[ωB97M-V//r²SCAN+rVV10] AlMe2(OiPr) adsorbed on Si0.5Ge0.5(100)-(2×1), with one Cl on each dimer atom, coverage 0.82 per nm², intact (remark: not checked against measurements; one random arrangement of the alloy; counts from the monomer, though the vapour can be largely dimers; at best metastable, as a reacted form is lower in r2SCAN+rVV10): adsorption energy (negative if bound) = -0.55 eV
[r²SCAN+rVV10] MoCl5 adsorption complex on clean Co(0001), coverage 1.19 per nm², reacted: split into MoCl4 (on Co) and Cl (on Co), 1 Mo-Cl bond opened (remark: this method missed its lab check; other products may be lower): reactive adsorption energy from the gas (negative if exothermic) = -5.34 eV
[rev-vdW-DF2] Al(N(CH3)2)F2/γ-TiAl(110) (Al termination) (remark: this method missed its lab check on binding energies): harmonic free energy of adsorption at 10 Pa (200 °C) = -1.10 eV, harmonic free energy of adsorption at 10 Pa (300 °C) = -0.82 eV, harmonic free energy of adsorption at 10 Pa (400 °C) = -0.53 eV
[scalar-relativistic MP2] isolated neutral Y–Hf atom pair, lowest electronic state found, classical scattering by the repulsive part of the potential, by centre-of-mass energy (remark: not checked against measurements; far from CCSD(T), as second order isn't enough): momentum-transfer cross section (at 100 eV) = 4.94 Å², momentum-transfer cross section (at 300 eV) = 3.20 Å², momentum-transfer cross section (at 1000 eV) = 1.83 Å², momentum-transfer cross section (at 3000 eV) = 1.02 Å²
[CCSD(T)//ωB97X-D3(BJ)] gas-phase reaction between MoO2Cl2 and H2 yielding the addition product Mo(OH)2Cl2 (remark: not checked against measurements): reaction enthalpy at 298 K = 51.6 kJ/mol
[B2GP-PLYP-D3(BJ)//ωB97X-D3(BJ)] the gas-phase dissociative ionization e⁻ + CuCl(PF3) → Cu(PF3) + Cl⁺ + 2 e⁻ (remark: not checked against measurements): thermochemical threshold energy at 0 K = 17.92 eV
[DFT-LDA] a 5-layer stack of WSe2 in AbA CaC AbA BcB CaC stacking, sites lettered from the bottom, anions in capitals (remark: not checked against measurements): spacing between the facing atomic planes of layers 1 and 2 (from the bottom) = 3.082 Å, spacing between the facing atomic planes of layers 2 and 3 (from the bottom) = 3.089 Å, spacing between the facing atomic planes of layers 3 and 4 (from the bottom) = 3.086 Å, spacing between the facing atomic planes of layers 4 and 5 (from the bottom) = 3.079 Å
[r²SCAN+rVV10] wz-Zn0.67Mg0.33O alloyed with Se at an anion fraction of 2.08%, stress-free, one quasi-random Zn32Mg16O47Se cell (remark: not checked against measurements): electromechanical coupling kt² = 13.3 %
[r2SCAN meta-GGA] Ag at the Cu(111)/bcc Ta(110) coincidence interface, substituting for Cu 1.1 Å from the interface plane, one solute atom per 0.78 nm², matched at 14:10 surface cells, rotated by 10.2°, Ta strained by 3.1% and -2.7% (remark: not checked against measurements; an idealized interface, with no sites tried inside the Ta): segregation energy from a substitutional site in bulk Cu (negative if bound) = -0.10 eV
[PBE0-D3(BJ)] gas-phase reaction SnH2(AsH3) → SnH2 + AsH3 (remark: not checked against measurements): bond dissociation enthalpy at 298 K = 60.7 kJ/mol, reaction entropy at 298 K and 1 bar = 122 J/(mol K)
[PBE0-D3(BJ)//ωB97X-D3(BJ)] gaseous AlCl2(PH3), name: dichloro(phosphine)aluminium (remark: not checked against measurements): vertical ionization energy = 7.47 eV, adiabatic ionization energy = 6.37 eV, vertical electron affinity = 0.98 eV, adiabatic electron affinity (the anion is in loosely held pieces) = 1.78 eV, anion vertical detachment energy (the anion is in loosely held pieces) = 2.90 eV
[transition-state theory on optB88-vdW//r²SCAN+rVV10] bare Mo(110) surface, pivalic acid adsorbed, 1.12 nm² cell (remark: not checked against measurements): Arrhenius activation energy of molecular desorption (250 °C) = 1.92 eV, log10 of the rate constant of molecular desorption in s⁻¹ (150 °C) = -4.3, log10 of the rate constant of molecular desorption in s⁻¹ (250 °C) = 0.1, log10 of the rate constant of molecular desorption in s⁻¹ (350 °C) = 3.1, log10 of the rate constant of molecular desorption in s⁻¹ (450 °C) = 5.2